triclinic Ag$_{5}$PdAl (P1)
functional: r²SCAN-L
remark: doubtful: it includes the strain energy of another functional's geometry
energy of mixing from Ag6Al and Pd6Al in the R-3 structure: -29.89 meV/atom